First-principles data

1. trigonal Be$_2$YbAs$_2$ (P$\bar{3}$m1, #164): DFT (r2SCAN) D$_{calc}$ 6.58 g/cm^3, E$_{compound}$ − E$_{competing}$ phases -116 meV atom⁻¹, crystal binding energy relative to isolated atoms 3.83 eV/atom, density of states at the Fermi level 0.20 per eV per atom
2. orthorhombic PbCl$_2$: DFT (r2SCAN) D$_{calc}$ 5.76 g/cm^3, E$_{compound}$ − E$_{competing}$ phases -733 meV atom⁻¹, crystal binding energy relative to isolated atoms 3.20 eV/atom [measured: density = 5.85 g/cm³ (specific gravity), cohesive energy = 2.7 eV per atom]
3. SrI2 (Pbca): DFT (r2SCAN) D$_{calc}$ 4.43 g/cm^3, E$_{compound}$ − E$_{competing}$ phases 9 meV atom⁻¹, crystal binding energy relative to isolated atoms 3.38 eV/atom [measured: density = 4.55 g/cm³, cohesive energy = 225.5 kcal/mol (experimental atomization energy per formula unit)]
4. Al(SeO3)Br·6H2O (R3): r2SCAN+rVV10 D$_{calc}$ 2.38 g/cm^3, crystal binding energy relative to isolated atoms 3.80 eV/atom
5. orthorhombic CrGaFeO$_6$ (I2$_1$2$_1$2$_1$, #24): DFT-PBE D$_{calc}$ 1.68 g/cm^3, crystal binding energy relative to isolated atoms 4.85 eV/atom
6. CsAgF3 (Pm-3m): DFT (r2SCAN) D$_{calc}$ 5.73 g/cm^3, E$_{compound}$ − E$_{competing}$ phases 10 meV atom⁻¹, crystal binding energy relative to isolated atoms 3.31 eV/atom, density of states at the Fermi level 0.30 per eV per atom
7. tetragonal SnCdTl$_2$Te$_4$ (I$\bar{4}$2m, #121): DFT (r2SCAN) D$_{calc}$ 7.02 g/cm^3, E$_{compound}$ − E$_{competing}$ phases -8 meV atom⁻¹, crystal binding energy relative to isolated atoms 2.59 eV/atom
8. triclinic MnNaSbO$_3$ (P$\bar{1}$, #2): r2SCAN+U D$_{calc}$ 4.49 g/cm^3, E$_{compound}$ − E$_{competing}$ phases 83 meV atom⁻¹
9. tetragonal NiK$_2$F$_5$ (P4/mmm, #123): DFT (r2SCAN) D$_{calc}$ 3.00 g/cm^3, E$_{compound}$ − E$_{competing}$ phases -7 meV atom⁻¹, crystal binding energy relative to isolated atoms 3.95 eV/atom
10. monoclinic Cd(OH)Cl·H$_2$O (Cm, #8): r2SCAN+rVV10 D$_{calc}$ 3.64 g/cm^3, crystal binding energy relative to isolated atoms 3.37 eV/atom
11. orthorhombic FeO (Cmcm, #63): r2SCAN+U D$_{calc}$ 5.83 g/cm^3, E$_{compound}$ − E$_{competing}$ phases 113 meV atom⁻¹ [measured: FeO (wüstite, NaCl type, Fm-3m): density = 5.7 g/cm³ (iron-deficient Fe1-xO)]
12. rhombohedral Rb$_3$SbAs$_6$ (R3m, #160): DFT (r2SCAN) D$_{calc}$ 3.51 g/cm^3, crystal binding energy relative to isolated atoms 2.58 eV/atom
13. orthorhombic ordered Ba$_{0.5}$Sr$_{0.5}$MnP$_2$ (Amm2, #38): DFT (r2SCAN) D$_{calc}$ 4.17 g/cm^3, crystal binding energy relative to isolated atoms 3.95 eV/atom
14. orthorhombic Al$_4$NiFe$_4$W (Pmmn, #59): DFT (r2SCAN) D$_{calc}$ 8.02 g/cm^3, E$_{compound}$ − E$_{competing}$ phases 59 meV atom⁻¹, crystal binding energy relative to isolated atoms 4.82 eV/atom, density of states at the Fermi level 0.23 per eV per atom
15. NiSe3I2 (P-1): r2SCAN+rVV10 D$_{calc}$ 5.21 g/cm^3, E$_{compound}$ − E$_{competing}$ phases 127 meV atom⁻¹, crystal binding energy relative to isolated atoms 2.70 eV/atom
16. tetragonal LuAg$_2$NaF$_8$ (I422, #97): DFT (r2SCAN) D$_{calc}$ 5.91 g/cm^3, E$_{compound}$ − E$_{competing}$ phases 1 meV atom⁻¹, crystal binding energy relative to isolated atoms 4.15 eV/atom
17. orthorhombic La$_3$SiBi$_2$ (Cmcm, #63): DFT (r2SCAN) D$_{calc}$ 7.05 g/cm^3, crystal binding energy relative to isolated atoms 4.54 eV/atom, density of states at the Fermi level 0.40 per eV per atom
18. Ag2MnSe2 (P-3m1): r2SCAN+rVV10 D$_{calc}$ 6.95 g/cm^3, E$_{compound}$ − E$_{competing}$ phases 75 meV atom⁻¹, crystal binding energy relative to isolated atoms 3.41 eV/atom, density of states at the Fermi level 0.00 per eV per atom
19. monoclinic Cu$_2$PaGe$_2$ (C2/m, #12): DFT (r2SCAN) D$_{calc}$ 9.88 g/cm^3, crystal binding energy relative to isolated atoms 4.72 eV/atom, density of states at the Fermi level 0.356 per eV per atom
20. orthorhombic ReMoN$_2$F$_4$ (Imm2, #44): r2SCAN+U D$_{calc}$ 5.07 g/cm^3, E$_{compound}$ − E$_{competing}$ phases 150 meV atom⁻¹
21. rhombohedral LuOCl (R$\bar{3}$m, #166): r2SCAN+D4 D$_{calc}$ 6.83 g/cm^3, E$_{compound}$ − E$_{competing}$ phases -98 meV atom⁻¹
22. hexagonal ZnCuLa (P6$_3$/mmc, #194), NSP calculation: DFT (r2SCAN) D$_{calc}$ 6.89 g/cm^3, crystal binding energy relative to isolated atoms 3.38 eV/atom, density of states at the Fermi level 0.766 per eV per atom
23. tetragonal Ti$_2$HfThO$_8$ (I$\bar{4}$, #82): DFT (r2SCAN) D$_{calc}$ 7.43 g/cm^3, E$_{compound}$ − E$_{competing}$ phases 56 meV atom⁻¹, crystal binding energy relative to isolated atoms 7.31 eV/atom
24. ZrB (P-6m2), no spin: DFT-PBE D$_{calc}$ 6.19 g/cm^3, crystal binding energy relative to isolated atoms 6.97 eV/atom, density of states at the Fermi level 0.34 per eV per atom [measured: ZrB (Fm-3m): density = 6.48 g/cm³ (X-ray density)]
25. Ca2MnAlO5 (Ima2): DFT-PBE D$_{calc}$ 3.66 g/cm^3, E$_{compound}$ − E$_{competing}$ phases 6 meV atom⁻¹, crystal binding energy relative to isolated atoms 5.62 eV/atom
26. tetragonal MnCuNaSe$_2$ (P4/nmm, #129): DFT (r2SCAN) D$_{calc}$ 4.38 g/cm^3, crystal binding energy relative to isolated atoms 3.42 eV/atom, density of states at the Fermi level 0.44 per eV per atom
27. YSiF (Cmcm): DFT (r2SCAN) D$_{calc}$ 4.55 g/cm^3, E$_{compound}$ − E$_{competing}$ phases 86 meV atom⁻¹, crystal binding energy relative to isolated atoms 5.55 eV/atom, density of states at the Fermi level 0.15 per eV per atom
28. Ti5Si2C3 (R-3m): DFT (r2SCAN) D$_{calc}$ 4.46 g/cm^3, E$_{compound}$ − E$_{competing}$ phases 13 meV atom⁻¹, crystal binding energy relative to isolated atoms 6.46 eV/atom, density of states at the Fermi level 0.28 per eV per atom
29. GdThC2Br (Cm): r2SCAN+rVV10 D$_{calc}$ 8.21 g/cm^3, E$_{compound}$ − E$_{competing}$ phases 47 meV atom⁻¹, crystal binding energy relative to isolated atoms 6.42 eV/atom, density of states at the Fermi level 0.36 per eV per atom
30. monoclinic CrMn$_2$Na$_3$O$_6$ (C2/m, #12): r2SCAN+U+rVV10 D$_{calc}$ 4.36 g/cm^3, E$_{compound}$ − E$_{competing}$ phases 27 meV atom⁻¹
31. antiperovskite AgMn$_3$N (Pm$\bar{3}$m, #221): DFT (r2SCAN) D$_{calc}$ 7.31 g/cm^3, crystal binding energy relative to isolated atoms 3.79 eV/atom, density of states at the Fermi level 0.249 per eV per atom
32. hexagonal GaRuU (P$\bar{6}$2m, #189): DFT (r2SCAN) D$_{calc}$ 12.36 g/cm^3, E$_{compound}$ − E$_{competing}$ phases -25 meV atom⁻¹, crystal binding energy relative to isolated atoms 5.32 eV/atom, density of states at the Fermi level 0.94 per eV per atom